Simulation summary

[r2SCAN] ordered Hf1.5Ti1.5In (Immm): states at Fermi level with spin-orbit coupling = 0.77 per eV per atom
[r2SCAN] VGeSb (P4/nmm): states at Fermi level with spin-orbit coupling = 0.26 per eV per atom
[r2SCAN] Pt3Pd2Eu (P6/mmm): states at Fermi level with spin-orbit coupling = 1.43 per eV per atom
[r2SCAN] Y3Au4Al2 (C2/m): states at Fermi level with spin-orbit coupling = 0.48 per eV per atom
[r2SCAN] Ca2Au7Ga (P-4m2): states at Fermi level with spin-orbit coupling = 0.29 per eV per atom
[r2SCAN] GaZn2Au2Ca (P-3m1): states at Fermi level with spin-orbit coupling = 0.32 per eV per atom
[r2SCAN] Y3RhPt2Sn3 (P-62m): states at Fermi level with spin-orbit coupling = 0.39 per eV per atom
[r2SCAN] Pt7Co2 (Fmmm): states at Fermi level with spin-orbit coupling = 0.82 per eV per atom, cohesive energy with spin-orbit coupling = 5.14 eV/atom
[r2SCAN] Sr7EuIr2O12 (R32): states at Fermi level with spin-orbit coupling = 0.39 per eV per atom
[r2SCAN] AlAuMn (P6_3/mmc): states at Fermi level with spin-orbit coupling = 0.27 per eV per atom
[r2SCAN] Au3Rh3La8N (R-3m): states at Fermi level with spin-orbit coupling = 0.57 per eV per atom
[r2SCAN] Cu2Pt6Fe (P4_2/mnm): states at Fermi level with spin-orbit coupling = 0.55 per eV per atom, cohesive energy with spin-orbit coupling = 5.01 eV/atom
[r2SCAN] ZnIn14Sn (P4/mmm): states at Fermi level with spin-orbit coupling = 0.44 per eV per atom
[r2SCAN] SnAl2Ga2 (P4/mbm): states at Fermi level with spin-orbit coupling = 0.35 per eV per atom
[r2SCAN] Ba4RhBi (C2/c): states at Fermi level with spin-orbit coupling = 0.65 per eV per atom
[r2SCAN] ULi2Se3 (C2/m): states at Fermi level with spin-orbit coupling = 0.16 per eV per atom
[r2SCAN] CaAuZn (Pnma): states at Fermi level with spin-orbit coupling = 0.50 per eV per atom
[r²SCAN+rVV10] BiY6Sb2As3 (C2/m): states at Fermi level with spin-orbit coupling = 0.13 per eV per atom
[r2SCAN] WMo15 (Cmmm): states at Fermi level with spin-orbit coupling = 0.53 per eV per atom
[r2SCAN] IrCa4Sb (C2/c): states at Fermi level with spin-orbit coupling = 0.41 per eV per atom
[r2SCAN] AgPd4W (Pmmm): states at Fermi level with spin-orbit coupling = 0.50 per eV per atom
[r2SCAN] Zn4CuPt5 (P4/mmm): states at Fermi level with spin-orbit coupling = 0.27 per eV per atom, cohesive energy with spin-orbit coupling = 4.06 eV/atom
[r2SCAN] Sn2Al2GaRhSc3 (Amm2): states at Fermi level with spin-orbit coupling = 0.30 per eV per atom
[r2SCAN] AlNiPt2 (I4/mmm): states at Fermi level with spin-orbit coupling = 0.62 per eV per atom, cohesive energy with spin-orbit coupling = 5.28 eV/atom
[r2SCAN] SnPd2Ca (R-3m): states at Fermi level with spin-orbit coupling = 0.46 per eV per atom
[r2SCAN] SnRh2LaP (P4/nmm): states at Fermi level with spin-orbit coupling = 0.55 per eV per atom
[r2SCAN] Ga4CuIr2Sr (R-3m): states at Fermi level with spin-orbit coupling = 0.52 per eV per atom
[r2SCAN] SrCaZnSn (F-43m): states at Fermi level with spin-orbit coupling = 0.06 per eV per atom
[r2SCAN] Al4ZnIr5 (P4/mmm): states at Fermi level with spin-orbit coupling = 0.12 per eV per atom, cohesive energy with spin-orbit coupling = 5.67 eV/atom
[r2SCAN] PtNi3Co4 (Pmma): states at Fermi level with spin-orbit coupling = 0.65 per eV per atom, cohesive energy with spin-orbit coupling = 4.71 eV/atom
[r2SCAN] PtMo3N (Pm-3m): states at Fermi level with spin-orbit coupling = 0.74 per eV per atom
[r2SCAN] La2Pt4AgP3 (P-4m2): states at Fermi level with spin-orbit coupling = 0.43 per eV per atom